First-principles data

Crystal  Space group  System  experimental value  Method  Remark  Result
HfCoAl2  P4/mmm  -  -  GGA-PBEsol  -  density of states within about 0.4 eV of the Fermi level 0.654 states/eV per atom; spin polarisation near the Fermi level -1.34 %; largest spin moment on one atom 0.291 μB
BaPd2Ga  R-3m  (11-20) surface, 8.8 Å film  -  LDA  doubtful: it includes the strain energy of another functional's geometry  surface energy 1.02 J/m2
Co3AlSi5  C2/c, no. 15  -  -  PET-OMat-S (machine-learned potential)  without LO-TO splitting  top optical phonon 377 cm-1
BaLa2Cu  P-3m1  -  -  GGA-PBEsol  -  calculated band gap 0.00 eV
tetragonal yttrium niobate  -  -  -  r²SCAN  -  energy of formation -3.52 eV/atom
CrPdAs  P-62m, no. 189  -  -  r²SCAN  -  density of states within about 0.4 eV of the Fermi level 0.234 states/eV per atom; spin polarisation near the Fermi level 23.35 %; largest spin moment on one atom 3.196 μB
YCuSe2  P3m1, no. 156  (11-20) face, 8.1 Å thick layer  -  N12-SX  -  electron affinity 2.66 eV
CaAg2ZnF8  C2/m, no. 12  (010) face, 6.9 Å thick layer  -  HSE  -  ionization energy 8.70 eV
YScIr  Pnma, no. 62  -  -  r²SCAN  -  density of states within about 0.4 eV of the Fermi level 0.813 states/eV per atom
Ge2Si  P31m, no. 157  manganese-on-silicon substitution, site fraction 1/12  -  r²SCAN  doubtful: the moment doesn't fit the electron count, so bands are partly filled on this k-mesh  net spin moment of the cell 3.5 μB; largest spin moment on one atom 3.727 μB
Sr4PbSe5  I4/m  (100) surface, 4.9 Å film  -  GGA-PBEsol  -  calculated smallest direct gap 0.970 eV
HfAu5  C2/m, no. 12  (100) face, 13.2 Å thick layer  -  LDA  -  work function 4.94 eV
In3Bi2SbS6  Cm  -  -  rVV10  -  bulk modulus 31 GPa
La2MoO6  I41/acd, no. 142  sulfur-on-oxygen substitution (4-fold site), site fraction 1/24  -  r²SCAN  doubtful  substitution energy 4.29 eV
V9Ir  C2/m, no. 12  (010) face, 4.2 Å thick layer  -  r2SCAN+rVV10  -  density of states within about 0.2 eV of the Fermi level 1.590 states/eV per atom
Co2AgAl  P3m1, no. 156  -  -  GGA-PBEsol  -  volume 13.1 Å³/atom
Fe13Co3  P4/mmm  neutral Co vacancy (site 3 of 3), 32-atom cell  -  r²SCAN  -  density of states within about 0.4 eV of the Fermi level 0.558 states/eV per atom; spin polarisation near the Fermi level -51.46 %; net spin moment of the cell 78.55 μB; largest spin moment on one atom 2.943 μB
silica  I-42d, no. 122  gallium-on-silicon substitution, site fraction 1/16  undoped SiO2 (phase not stated): band gap 9.0 eV (indirect)  DD-RSH-CAM  -  calculated widest gap near the Fermi level 7.729 eV; calculated gap between filled and empty levels 2.303 eV; net spin moment of the cell 1 μB; largest spin moment on one atom 0.218 μB
Fe4Pt2Pd2Ni  -  film, in (100) orientation,, thickness: approx. 11 Å, indexing: ordered cell, substitution: Ag for outermost Pd  -  HSE  -  net moment 1.67 μB/atom
Cu2SiS3  -  film, in (010) orientation,, slab thickness of about 11 Å, surface indexed in the ordered cell  -  HSE  -  electron affinity 4.09 eV
Sr4CrFeO6  C2/m  -  -  r²SCAN  not the ground state; doubtful: the run may have ended in a false, metastable or unconverged electronic or spin state  volume 14.7 Å³/atom
MoMn2Al  -  film, in (110) orientation,, roughly 8 Å in thickness, outermost Al sites occupied by In  -  LDA  -  work function 4.58 eV
Ru3GaAl2  Cmmm, no. 65  neutral missing ruthenium atom (next to 6 Al and 2 Ga), supercell size: 24 atoms, reference: pure elements  -  PET-OMat-S (machine-learned potential)  -  defect formation energy 1.13 eV
huntite-type ErAl3B4O12  -  neutral missing boron atom (site 2 of 2), supercell size: 40 atoms  -  GGA-PBEsol  -  net spin moment of the cell 9 μB; largest spin moment on one atom 2.908 μB